Computed values

Crystal & Space group & System & Method & Remark & Result \\
\hline
orthorhombic NbRh & Pmma, orthorhombic & (100)-oriented single crystal, current in the (100) plane at 90° to [010], completely diffuse boundary scattering at the surfaces & PBEsol + a Boltzmann size-effect model & not checked against measurements; its bulk resistivity comes from a calculation that missed its lab check; the lattice has imaginary phonons at 295 K in one or more functionals & resistivity at 295 K for a film thickness of 5 nm 31.2 μΩ·cm; resistivity at 295 K for a film thickness of 10 nm 28.2 μΩ·cm; resistivity at 295 K for a film thickness of 20 nm 26.8 μΩ·cm \\
the gas-phase dissociation CF3OCHF2 → CF3OCF2 + H & - & parent molecule: difluoromethyl trifluoromethyl ether & PBE0-D3(BJ)//ωB97X-D3(BJ) & not checked against measurements & bond dissociation energy at 0 K 4.24 eV \\
SiH$_{2}$Br(ads) → SiHBr(ads) + H(ads) on TiSi(210) (Si termination, b < c < a setting) & - & - & harmonic transition-state theory on optB88-vdW//rev-vdW-DF2 & the same calculation in rev-vdW-DF2 missed its lab check on barriers & log10 of the forward rate constant in s⁻¹ at 200 °C 9.2; log10 of the forward rate constant in s⁻¹ at 300 °C 9.9; log10 of the forward rate constant in s⁻¹ at 400 °C 10.4; 300 °C reverse rate constant per site at unit coverages, log10(k/s⁻¹) 11.0 \\
gaseous As(NMe2)2 & - & name: bis(dimethylamido)arsenic & binary-encounter-Bethe (BEB) theory on Hartree-Fock orbitals with an ωB97M-V threshold & not checked against measurements & total cross section for ionization by electron impact at 50 eV 18.3 Å²; total cross section for ionization by electron impact at 70 eV 19.3 Å²; total cross section for ionization by electron impact at 100 eV 18.7 Å²; total cross section for ionization by electron impact at 200 eV 14.7 Å²; total cross section for ionization by electron impact at 500 eV 8.56 Å²; total cross section for ionization by electron impact at 1000 eV 5.17 Å² \\
dissociative electron ionisation of an isolated HfF$_{4}$(PH$_{3}$) molecule into HfF$_{3}$(PH$_{3}$)⁺, atomic fluorine and 2 outgoing electrons & - & - & PBE0-D3(BJ)//ωB97X-D3(BJ) & not checked against measurements & 0 K thermochemical threshold energy 12.85 eV \\
monoclinic B$_{4}$C & Cm, monoclinic & $\mathrm{Mo_{i}}$ defect, under the most favourable growth conditions for the dopant, Δμ_Mo = -1.03 eV relative to the elemental phase & r2SCAN with HSE06 band edges & a lower state may be missing; not checked against measurements & formation energy (charge +1, Fermi level at VBM) 6.53 eV; formation energy (charge 0, Fermi level at VBM) 8.09 eV; formation energy (charge -1, Fermi level at VBM) 10.82 eV; formation energy (charge -2, Fermi level at VBM) 13.96 eV; formation energy (charge -3, Fermi level at VBM) 17.88 eV; midgap formation energy 8.09 eV \\
monoclinic InGaZnO$_{4}$ & P2/m, monoclinic & $\mathrm{Se_{O}}$ defect, Ga and Zn ordered in rows, charge 0, on the O site with 1 Ga at 1.94 Å and 3 In at 2.21 to 2.23 Å, atom: Ga with 4 O at 1.90 to 1.93 Å and 1 Se at 2.30 Å, 2.3 Å from the defect & HSE06 ΔSCF on r2SCAN geometries & such values missed their lab check, which had only other elements & Ga 2p core-level binding energy shift from the defect-free crystal 0.06 eV \\
gas-phase dissociative ionization e⁻ + AlH3(NCMe) → AlH2(NCMe)⁺ + H + 2 e⁻ & - & NCMe: acetonitrile & B2GP-PLYP-D3(BJ)//ωB97X-D3(BJ) & not checked against measurements & 0 K thermochemical threshold energy 8.72 eV \\
wurtzite AlN with In on 8.33% of the cation sites & - & (0001) film at +3% biaxial strain, one quasi-random Al44In4N48 cell & r2SCAN+rVV10 & not checked against measurements & ε$_{⊥}$(0) relative to c at fixed strain 8.70; ε$_{33}$^S (static) 10.12 \\
gas-phase PtF$_{3}$ fragmenting into PtF$_{2}$ and atomic fluorine & - & - & CCSD(T)//ωB97X-D3(BJ) & not checked against measurements & bond dissociation energy at 0 K 2.17 eV \\
the gas-phase ion-pair formation e⁻ + Al(vinyl)Cl → AlCl⁻ + C2H3⁺ + e⁻ & - & - & ωB97M-V//ωB97X-D3(BJ) & not checked against measurements & 0 K thermochemical threshold energy 10.09 eV \\
an isolated pair of neutral Ar and Te atoms & - & lowest electronic state found, relative to the separate atoms & scalar-relativistic Hartree-Fock & not checked against measurements & interaction potential at an internuclear distance of 1.2 Å 83.99 eV; interaction potential at an internuclear distance of 1.3 Å 57.93 eV; interaction potential at an internuclear distance of 1.4 Å 39.79 eV; interaction potential at an internuclear distance of 1.5 Å 27.36 eV; interaction potential at an internuclear distance of 1.6 Å 18.93 eV; interaction potential at an internuclear distance of 1.8 Å 9.429 eV \\
isolated neutral Si–P diatomic system & - & lowest state found, impact parameter b = 0, vs. E$_{cm}$ & scalar-relativistic CCSD(T) & not checked against measurements & r$_{min}$ at 1 eV 1.563 Å; r$_{min}$ at 3 eV 1.503 Å; r$_{min}$ at 10 eV 1.364 Å; r$_{min}$ at 30 eV 1.157 Å; r$_{min}$ at 100 eV 0.855 Å; r$_{min}$ at 300 eV 0.615 Å \\
ZnSe & - & $\mathrm{Fe_{Zn}}$ defect & r2SCAN with HSE06 band edges & a charge may not be stable; this method missed its lab check & q$_{min}$ (lowest stable charge state) -1 e \\
an O vacancy in amorphous In-Zn oxide (In:Zn = 1:5) & - & Fermi level at the conduction band minimum, against ½O2 & DD-PBE0 & a learned potential made the glass; not checked against measurements & standard deviation of the site-dependent formation energy for the charge state q = +2 0.63 eV \\
gaseous IrHCl2 & - & - & PBE0-D3(BJ) & - & Ir-H bond distance, center to ligand 1.538 Å; Ir-Cl bond distance, center to ligand 2.166 Å; intrinsic atomic orbital (IAO) charge of the central Ir atom 0.56 e; Bader charge of the central Ir atom 0.72 e \\
F-terminated Ge(100)-(2×1) (one F per dimer atom) & - & etch step (*Ge)2GeF2 + HF(g) → (*Ge)GeF3 + *GeH (HF breaking the Ge-Ge back bond; once the site has reacted with 1 F2), simulation cell of 1.28 nm² & r2SCAN+rVV10 & this method missed its lab check on barriers & energy barrier from the adsorbed reactants to the transition state 1.76 eV; transition-state energy minus the sum of the isolated reactant energies 1.19 eV; E$_{a}$ (reverse) 1.22 eV \\
N on Se's site in free-standing monolayer GaSe & - & - & r2SCAN+rVV10 & such values missed their lab check & (+/0) CTL above the VBM -0.17 eV; (+/0) CTL below the CBM 2.76 eV; vacuum-aligned ε(+1/0) -6.25 eV; (0/-) CTL above the VBM 1.02 eV; (0/-) CTL below the CBM 1.57 eV; vacuum-aligned ε(0/-1) -5.06 eV \\
Si-covered Mo(321) surface (atomic Si adlayer) & - & in-plane cell area 1.11 nm² & rev-vdW-DF2 & - & work function Φ at 6.3 nm⁻² 4.84 eV; mean Bader partial charge summed over each adsorbate, at 6.3 adsorbates per square nanometer -0.30 e; work function Φ at 8.1 nm⁻² 4.91 eV; mean Bader partial charge summed over each adsorbate, at 8.1 adsorbates per square nanometer -0.26 e; work function Φ at 10.8 nm⁻² 5.03 eV; mean Bader partial charge summed over each adsorbate, at 10.8 adsorbates per square nanometer -0.21 e \\
C in place of one Co atom 3.0 Å below the Co/Si-terminated CoSi(100) surface & - & C relaxes off the site & rev-vdW-DF2 & this method missed its lab check on pure metals; the clean slab may be magnetic; metastable, as the impurity lies lower away from the site & substitutional incorporation energy of C from CH$_{4}$ gas, with 2 H$_{2}$ released and the displaced Co placed in ferromagnetic solid Co 4.48 eV \\
W(110) (clean surface) & - & reaction [C4H11O3Si]* + Mo(CO)6 → [C4H11O3Si]Mo(CO)5* + CO at a full inhibitor layer of butyltrihydroxysilane (bound by Si(nBu)(OH)3 → SiC4H11O3* + ½ H2; 5.4 per nm²), less one molecule per cell,, A = 1.48 nm² per cell & r2SCAN+rVV10 & not checked against measurements; from a constrained structure, not a true saddle; the reference layer relaxed to a lower form; the top may be a constrained point on the way into the layer & transition-state level, with the zero of energy at the separated reactants 2.12 eV \\
a-SiO$_{2}$ slab with 4.1 surface OH per nm² & - & reaction O-H* + Mo(NtBu)2(NMe2)2 → O-Mo(NtBu)2(NMe2)* + HNMe2 (Mo(NtBu)2(NMe2)2 = bis(tert-butylimido)bis(dimethylamido)molybdenum) at a full inhibitor layer of butylphosphonic acid (bound by BuPO3H2 + OH* → PC4H10O3* + H2O; 3.4 per nm²), less one molecule per cell,, in-plane cell area 1.45 nm², pressure of the gas 10 Pa & transition-state theory on optB88-vdW//r2SCAN+rVV10 & not checked against measurements; a lower path may exist; one patch of a glass that a learned potential made; the slab has a lower form; with estimated vibrations & log10 of the rate constant from the adsorbed state in s⁻¹ at 250 °C -1.0 \\
dissociation of adsorbed SiBrCl into SiCl* and Br* on Si-terminated t-MoSi$_{2}$(112) (tetragonal) & - & - & optB88-vdW//rev-vdW-DF2 & the same calculation in rev-vdW-DF2 missed its lab check & barrier height from the adsorbed reactant to the transition state 0.18 eV \\
hexagonal NbN & P$\bar{6}$m2, hexagonal & Co solute, element-rich limits at μ$_{i}$ = μ$_{i}$(pure element) or where a vacancy formation energy reaches zero, other compounds neglected & PBEsol on r2SCAN geometries & the same calculation in r2SCAN missed its lab check; this route is in doubt & Nb-rich equilibrium activation enthalpy of diffusion via V_N, with its most stable site as the zero of energy 4.98 eV; N-rich equilibrium activation enthalpy of diffusion via V_N, with its most stable site as the zero of energy 12.97 eV \\
H2O adsorbed on GaN(0001), with H on three in four of the top Ga atoms & - & associative (non-dissociative) adsorption at 0.95 nm⁻² & ωB97M-V//r2SCAN+rVV10 & not checked against measurements; the slab has an unscreened polarization field & energy of adsorption, negative when adsorption is favorable -1.40 eV \\
SiO$_{2}$/4H-SiC stack with (0001) and (000-1) interfaces (model 4) & - & O atom (bonded to 2 Si at 1.64 to 1.65 Å with an angle of 130°; 2.8 Å from the defect's centre; 0.8 Å into the amorphous SiO2 from the interface at the Si face (0001) of 4H-SiC) at a C dangling bond (backed by three C, a C on a Si site of the top layer) with added OH (charge 0; 0.2 Å into the amorphous SiO2 from the interface at the Si face (0001) of 4H-SiC) in a stack & PBEsol ΔSCF on HSE06 geometries & atoms' shifts narrowly missed their lab check; one small model of the interface & O 1s BE shift (reference: mean peak position inside the amorphous SiO$_{2}$, defect absent) -0.74 eV; O 1s ΔBE (initial-state part, ref. mean BE inside a-SiO$_{2}$ without the defect) -0.03 eV; O 1s binding energy shift arising from final-state effects, relative to the average line inside the amorphous SiO$_{2}$ in the absence of the defect -0.71 eV \\
SiMe3(NHSiMe3) adsorbed on Si(111), with one H on each top Si atom & - & associative (non-dissociative) adsorption at 0.87 nm⁻² & HSE06-D3//r2SCAN+rVV10 & not checked against measurements & energy of adsorption, negative when adsorption is favorable -0.57 eV \\
Al_i in amorphous HfSiO$_{4}$ & - & charge state +3, ground-state site in each structural model, averaged over models & DFT (r2SCAN) & this method missed its lab check; a learned potential made the glass & nearest-neighbor distance of Al 1.77 Å \\
gas-phase ion-pair formation e⁻ + Si(nPr)F2 → Si(nPr)F⁺ + F⁻ + e⁻ & - & - & B2GP-PLYP-D3(BJ)//ωB97X-D3(BJ) & not checked against measurements & 0 K thermochemical threshold energy 10.09 eV \\
tetragonal Al$_{3}$V & I4/mmm, tetragonal & Al-rich by 0.2 at.%, D0_22 phase & PBEsol + transition-state theory with r2SCAN vibrations & the same calculation in r2SCAN missed its lab check on diffusion in compounds; a lower path may exist & Arrhenius activation energy of the basal-plane mass-transport diffusion coefficient of complete formula units (not a tracer coefficient) at 300 °C 3.70 eV; base-10 logarithm of the in-plane (basal) formula-unit diffusion coefficient for net, non-tracer transport, in cm²/s, at 100 °C -51.2; base-10 logarithm of the in-plane (basal) formula-unit diffusion coefficient for net, non-tracer transport, in cm²/s, at 300 °C -33.7; base-10 logarithm of the in-plane (basal) formula-unit diffusion coefficient for net, non-tracer transport, in cm²/s, at 400 °C -28.9 \\
amorphous sp²-bonded BN & - & reaction B-N + H2 → B-H + H-N of one molecule with one B-N bond, at one 1.51 Å bond picked for a low transition state and for a low product, with the attacked B bonded to 3 N, and the leaving N to 3 B at angles of 105° and 135° to the bond & r2SCAN+rVV10 & the glass is a bond-switching model & zero-point energy correction to the pre-reaction complex energy (relative to the free gas and the empty glass) 0.13 eV; ZPE correction to the reaction energy (from the gas-phase molecule and pristine glass) 0.32 eV \\
Si$_{4}$O$_{5}$N$_{2}$ in the amorphous state & - & one HCl molecule, bottleneck of one cell, ring = 6 Si + 1 N + 5 O, d(bottleneck center–nearest atom) = 1.93 Å in the unperturbed host, guest–host d$_{min}$ = 2.25 Å for H···O & transition-state theory on r2SCAN+rVV10 & not checked against measurements; a learned potential made the glass; for the intact gas, which may also react with the glass; uncertain by an order of magnitude or more; a real film may be far more permeable & decimal logarithm of the permeability P (mol m⁻¹ s⁻¹ Pa⁻¹) of that simulation cell in the dilute-gas limit at 25 °C -55.7; decimal logarithm of the permeability P (mol m⁻¹ s⁻¹ Pa⁻¹) of that simulation cell in the dilute-gas limit at 200 °C -40.7; decimal logarithm of the permeability P (mol m⁻¹ s⁻¹ Pa⁻¹) of that simulation cell in the dilute-gas limit at 400 °C -33.0; decimal logarithm of the permeability P (mol m⁻¹ s⁻¹ Pa⁻¹) of that simulation cell in the dilute-gas limit at 900 °C -25.2 \\